compound, symmetry, case, method, remark, specific surface energy [J/m²]
InGa2P2Sb(010), "Imm2, no. 44", 4.1-Å-thick slab, DFT-PBEsol, -, 0.53
Ga5As2Sb3, I-4m2, "(100) surface, 4.2 Å film", DFT-r2SCAN, -, 0.48
CsHgBrI2(010), "P21/m, no. 11", 6.7-Å-thick slab, DFT (LDA), doubtful: it includes the strain energy of another functional's geometry, 0.09
LaHfAu2Ga2(11-20), "P-6m2, no. 187", 4.4-Å-thick slab, DFT-HSE06, doubtful: it includes the strain energy of another functional's geometry, 1.37
TaCo(10-10), "P63/mmc, no. 194", 8.6-Å-thick slab, DFT-HSE06, doubtful: it includes the strain energy of another functional's geometry, 3.02
Ti2RuNiGe2(100), "Pmn21, no. 31", 7.6-Å-thick slab, DFT-r2SCAN, -, 2.16
V3Cu, Cmmm, "(010) surface, 3.9 Å film", PET-MAD-S 1.6 (machine-learned potential), -, 2.41
YbMgGe, Pnma, "(100) surface, 10.8 Å film", DFT-r2SCAN, -, 1.02
ZrInSb2(010), "Amm2, no. 38", 5.9-Å-thick slab, AM05, doubtful: it includes the strain energy of another functional's geometry, 1.04
MgCd4Se5(100), "I-4, no. 82", 9.6-Å-thick slab, DFT-r2SCAN, -, 0.69
AgCuSn(100), "I4/mmm, no. 139", 6.2-Å-thick slab, BEEF-vdW, doubtful: it includes the strain energy of another functional's geometry, 0.69
BaMnP2Se8(10-10), "P-3, no. 147", 10.5-Å-thick slab, WC, doubtful: it includes the strain energy of another functional's geometry, 0.14
Cu7GaAl4(001), "P-1, no. 2", 6.3-Å-thick slab, PET-OMat-S (machine-learned potential), -, 1.00
RbKMgH4(100), "I4mm, no. 107", 4.1-Å-thick slab, DFT-r2SCAN, -, 0.33
SrNiH6(11-20), "R-3m, no. 166", 9.3-Å-thick slab, BEEF-vdW, doubtful: it includes the strain energy of another functional's geometry, 0.61
TaNb2W2Mo(100), "Cmmm, no. 65", 9.6-Å-thick slab, DFT-HSE06, doubtful: it includes the strain energy of another functional's geometry, 3.59
NbCo2Cu, Fm-3m, "(110) surface, 6.1 Å film", DFT-r2SCAN, -, 2.60
Mg4CuGa(001), "C2/c, no. 15", 4.8-Å-thick slab, DFT-r2SCAN, -, 0.91
YSc4, I4/mmm, "(110) surface, 9.3 Å film", DFT-HSE06, doubtful: it includes the strain energy of another functional's geometry, 1.08
V4Ru4Ir5(100), "I4/m, no. 87", 9.7-Å-thick slab, CHGNet 0.3.0 (machine-learned potential), -, 1.87
MgNi5, Cmmm, "(010) surface, 10.7 Å film", DFT-HSE06, doubtful: it includes the strain energy of another functional's geometry, 1.49
orthorhombic inverse perovskite Sr3SiO(001), -, 3.5-Å-thick slab, DFT-HSE06, -, 0.68
La2PtSe(11-20), "P63/mmc, no. 194", 8.2-Å-thick slab, DFT-PBEsol, -, 0.93
BaPtZn3(010), "Cmc21, no. 36", 6.0-Å-thick slab, HISS, doubtful: it includes the strain energy of another functional's geometry, 0.55
MnFe8, I4/mmm, "(100) surface, 8.4 Å film", DFT-HSE06, doubtful: it includes the strain energy of another functional's geometry, 1.85
TiNbO4(110), "I41md, no. 109", 4.7-Å-thick slab, DFT-PBEsol, -, 1.03
Ni2CuAl4(010), "Amm2, no. 38", 5.5-Å-thick slab, DFT-PBEsol, "doubtful: the cells may differ in a second way, such as a distortion that only some of them made, so their differences needn't come from the stated change", 1.85
NbPd8(100), "I4/mmm, no. 139", 12.4-Å-thick slab, DFT-r2SCAN, -, 1.94
LaNiBi(110), "F-43m, no. 216", 9.4-Å-thick slab, DFT-PBEsol, -, 1.02
TaIr(110), "I41/amd, no. 141", 9.6-Å-thick slab, DFT-HSE06, doubtful: it includes the strain energy of another functional's geometry, 2.99
W2CoPt(100), "I4/mmm, no. 139", 9.4-Å-thick slab, MACE-MPA-0 (machine-learned potential), -, 2.88
La2Ni3(110), "Cmce, no. 64", 6.6-Å-thick slab, PET-OMat-S (machine-learned potential), -, 0.97